Simulation summary

Within binary-encounter-Bethe (BEB) theory on G0W0 levels//ωB97X-D3(BJ), gaseous GeMe3(OiPr) (name: isopropoxytrimethylgermane) (remark: not checked against measurements) is found to have an electron collisional ionisation rate coefficient in a Maxwellian plasma with kT_e = 2 eV of 4.4e-16 m³/s, an electron collisional ionisation rate coefficient in a Maxwellian plasma with kT_e = 3 eV of 4.1e-15 m³/s, an electron collisional ionisation rate coefficient in a Maxwellian plasma with kT_e = 5 eV of 2.9e-14 m³/s and an electron collisional ionisation rate coefficient in a Maxwellian plasma with kT_e = 10 eV of 1.6e-13 m³/s. Within LAK on r2SCAN geometries, an O atom (bonded to 4 In; 2.02 Å from the defect) at interstitial H (charge +1; as a hydroxyl; nearest metals In at 2.4 Å, In at 2.4 Å, In at 2.5 Å, In at 2.7 Å and In at 3.5 Å) in amorphous In$_2$O$_3$ (a-In$_2$O$_3$) (remark: such values missed their lab check; a learned potential made the glass; the structure isn't a minimum in HSE06) is found to have an electric quadrupole coupling constant C_Q of the O-17 nucleus of 1.88 MHz. The etch step (*O)2SiF2 + HF(g) + MeOH(g) → (*O)SiF3 + *OH + CH3OH(g) (HF breaking the Si-O back bond, with MeOH as the proton's relay) on α-quartz SiO$_2$(0001) surface with 9.7 geminal OH groups per nm² (1.44 nm² surface cell) was studied in r2SCAN+rVV10, where its ΔZPE‡ (relative to the adsorbed state) equals 0.04 eV, its ZPE correction to the transition-state energy relative to the separated reactants equals 0.18 eV, its zero-point correction ΔE$_{ZPE}$ to the adsorption energy of the co-adsorbed reactant pair equals 0.14 eV and its zero-point energy correction to the reaction energy from separated reactants to separated products equals 0.10 eV. the gas-phase ion-pair formation e⁻ + SiPhF2 → SiF2⁻ + Ph⁺ + e⁻ was studied in CCSD(T)//ωB97X-D3(BJ) (remark: not checked against measurements), where its thermochemical threshold E$_{th}$(0 K) equals 10.16 eV. Within DD-PBE0 on HSE06 geometries, an Au substitutional complexed with a Fe interstitial defect in Si (charge -1, spin 2, about Cs symmetry, nucleus: Si with 3 Si at 2.34 to 2.39 Å, 1 Au at 2.44 Å and 1 Fe at 2.63 Å, 2.63 Å from the atom with the most spin, mean of 2 alike) (remark: the ground state is unsure; the isotropic part lacks core polarization) is found to have an isotropic hyperfine constant a(²⁹Si) of -18.0 MHz and an anisotropic ²⁹Si hyperfine constant b (A∥ = a + 2b) of -4.46 MHz. the reaction Ru(PhEt)(chd)* → Ru(cyclo[CH2CHCHCHCHCH])(PhEt)* + H* on Ru(10-15) precovered with 5.9 O per nm² (1.69 nm² cell, PhEt: ethylbenzene, chd: 1,3-cyclohexadiene) was studied in rev-vdW-DF2 (remark: this method missed its lab check on clean surfaces' barriers; the layer rearranges into a higher form than its reference, and a lower one may exist; the search may have missed a lower arrangement of the layer), where its E$_{TS}$ relative to the gas-phase reactant equals -3.15 eV and its ΔΔE_TS (covered − clean, each vs. gas phase) equals 2.10 eV. Within ωB97M-V/SMD//B3LYP-D4, GaF$_2$(H$_2$O)-OGa(OH)$_2$(H$_2$O) dissolved in water (before the bond indicated by the dash is attacked) is found to have a Wiberg bond index of the Ga–O bond to the leaving group of 0.49, a net atomic charge of the gallium centre from intrinsic atomic orbitals of 1.52 e, a leaving-oxygen IAO charge of -0.82 e, an orbital energy of the HOMO of -11.166 eV and a LUMO level (possibly a diffuse orbital) of 0.209 eV. One H2O molecule in amorphous ZrSiO4 was studied in transition-state theory on PBE0-D3(BJ) on r2SCAN+rVV10 geometries (remark: not checked against measurements; a learned potential made the glass; for the intact gas, which may also react with the glass; uncertain by an order of magnitude or more; a real film may be far more permeable; in some cells one of the path's saddles is unconfirmed, so the barrier may be too low, or a lower path may be missing), where its log10 of the permeability coefficient in mol/(m·s·Pa) at infinite dilution and 200 °C, median over 5 simulation cells equals -23.8, its log10 of the permeability coefficient in mol/(m·s·Pa) at infinite dilution and 400 °C, median over 5 simulation cells equals -21.5 and its log10 of the permeability coefficient in mol/(m·s·Pa) at infinite dilution and 900 °C, median over 5 simulation cells equals -18.9.